DFT results

DFT (r2SCAN) predicts that Sr2CaNbO6 (space group C2/m) (remark: has imaginary modes) has a phonon ω_min (imaginary modes negative) of -134 cm-1.
r2SCAN+rVV10 gives Ag2 Hg1 Se4 Si1 (space group No. 121) (remark: has imaginary modes) a phonon ω_min (imaginary modes negative) of -13 cm-1, a highest lattice vibrational frequency of 425 cm-1 and a highest zone-centre LO frequency of 419 cm-1.
DFT (r2SCAN) predicts that La5Si3O (space group I4/mcm) (remark: has imaginary modes) has a phonon ω_min (imaginary modes negative) of -48 cm-1 and a highest lattice vibrational frequency of 344 cm-1.
DFT (r2SCAN) predicts that Ir1 O7 Sc3 (space group No. 20) (remark: has imaginary modes) has a phonon ω_min (imaginary modes negative) of -204 cm-1 and a highest lattice vibrational frequency of 849 cm-1.
DFT (r2SCAN) gives Ag4 F10 Sn1 (space group No. 87) (remark: has imaginary modes) a phonon ω_min (imaginary modes negative) of -119 cm-1.
DFT (r2SCAN) gives K3 O8 P2 Pr1 (space group No. 11) (remark: has imaginary modes) a phonon ω_min (imaginary modes negative) of -61 cm-1, a highest lattice vibrational frequency of 1123 cm-1 and a highest zone-centre LO frequency of 1123 cm-1.
DFT (r2SCAN) gives Ag1 F1 S1 Sr1 (space group No. 129) (remark: has imaginary modes) a phonon ω_min (imaginary modes negative) of -9 cm-1, a highest lattice vibrational frequency of 380 cm-1 and a highest zone-centre LO frequency of 380 cm-1.
DFT (r2SCAN) predicts that O5 Se2 Y2 Zr2 (space group No. 139) (remark: has imaginary modes) has a phonon ω_min (imaginary modes negative) of -48 cm-1, a highest lattice vibrational frequency of 940 cm-1 and a highest zone-centre LO frequency of 940 cm-1.
r2SCAN+U gives F6 Fe1 Ti1 (space group No. 5) (remark: has imaginary modes) a phonon ω_min (imaginary modes negative) of -351 cm-1, a highest lattice vibrational frequency of 704 cm-1 and a highest zone-centre LO frequency of 704 cm-1.
DFT (r2SCAN) gives Ru1 Sb3 Zr5 (space group No. 193) (remark: has imaginary modes) a phonon ω_min (imaginary modes negative) of -61 cm-1 and a highest lattice vibrational frequency of 252 cm-1.
r2SCAN+rVV10 predicts that I6 In1 Rb2 Y1 (space group No. 146) (remark: has imaginary modes) has a phonon ω_min (imaginary modes negative) of -7 cm-1, a highest lattice vibrational frequency of 181 cm-1 and a highest zone-centre LO frequency of 181 cm-1.
DFT (r2SCAN) predicts that La3 N4 Y1 (space group No. 13) (remark: has imaginary modes) has a phonon ω_min (imaginary modes negative) of -186 cm-1 and a highest lattice vibrational frequency of 509 cm-1.
DFT (r2SCAN) gives Hf5 S8 (space group No. 166) (remark: has imaginary modes) a phonon ω_min (imaginary modes negative) of -31 cm-1 and a highest lattice vibrational frequency of 398 cm-1.
r2SCAN+U gives Cu1 F6 Ni1 Sr1 (space group No. 5) (remark: has imaginary modes) a phonon ω_min (imaginary modes negative) of -22 cm-1, a highest lattice vibrational frequency of 516 cm-1 and a highest zone-centre LO frequency of 516 cm-1.
DFT (r2SCAN) gives Ag3 O6 Ru1 Sr2 (space group No. 12) (remark: has imaginary modes) a phonon ω_min (imaginary modes negative) of -29 cm-1 and a highest lattice vibrational frequency of 679 cm-1.
r2SCAN+U+rVV10 predicts that V(C4O4)F·2H2O (space group No. 14) (remark: has imaginary modes) has a phonon ω_min (imaginary modes negative) of -25 cm-1, a highest lattice vibrational frequency of 3371 cm-1 and a highest zone-centre LO frequency of 3371 cm-1.
DFT (r2SCAN) predicts that Ge1 O5 Sr1 Ti1 (space group No. 15) (remark: has imaginary modes) has a phonon ω_min (imaginary modes negative) of -105 cm-1 and a highest lattice vibrational frequency of 873 cm-1.
DFT (r2SCAN) predicts that Cu3 O5 Sr2 (space group No. 71) (remark: has imaginary modes) has a phonon ω_min (imaginary modes negative) of -135 cm-1, a highest lattice vibrational frequency of 575 cm-1 and a highest zone-centre LO frequency of 575 cm-1.
r2SCAN+rVV10 predicts that In1 S2 Sb1 (space group No. 166) (remark: has imaginary modes) has a phonon ω_min (imaginary modes negative) of -69 cm-1 and a highest lattice vibrational frequency of 338 cm-1.
r2SCAN+U predicts that NH5VSe2O7 (space group P21/m) (remark: has imaginary modes) has a phonon ω_min (imaginary modes negative) of -610 cm-1, a highest lattice vibrational frequency of 3450 cm-1 and a highest zone-centre LO frequency of 3450 cm-1.
DFT (r2SCAN) gives Sr4ZnRe2O12 (space group R-3m) (remark: has imaginary modes) a phonon ω_min (imaginary modes negative) of -107 cm-1 and a highest lattice vibrational frequency of 868 cm-1.
r2SCAN+rVV10 predicts that Cl1 F8 Ta1 (space group No. 54) (remark: has imaginary modes) has a phonon ω_min (imaginary modes negative) of -23 cm-1 and a highest lattice vibrational frequency of 780 cm-1.
DFT (r2SCAN) gives Cl3 Li13 N10 P4 (space group No. 225) (remark: has imaginary modes) a phonon ω_min (imaginary modes negative) of -48 cm-1 and a highest lattice vibrational frequency of 1177 cm-1.
DFT (r2SCAN) gives Cd2 Nb2 O7 (space group No. 227) (remark: has imaginary modes) a phonon ω_min (imaginary modes negative) of -100 cm-1 and a highest lattice vibrational frequency of 904 cm-1.